Calculated properties

We ran HSE06 ΔSCF on r2SCAN geometries on an In atom (with a share of the trapped electrons; neighbours O at 2.09, 2.13, 2.16 and 2.33 Å; nearest metal In at 3.02 Å; 4.16 Å from the defect) at interstitial H (charge -1; as a hydroxyl; nearest metals Ga at 2.3 Å, In at 2.6 Å, In at 2.7 Å, Ga at 2.7 Å and Ga at 2.7 Å) in amorphous In-Ga oxide (In:Ga = 1:1) (remark: not checked against measurements; a learned potential made the glass; metals trap two of the electrons, and in HSE06 such forms are almost never as stable as charge +1; includes a lasting rearrangement of the glass; without the cell's charged background, about 0.2 eV higher per unit of positive charge) and found that its ΔEB(In 3d) with respect to the pristine-film In average is -0.52 eV.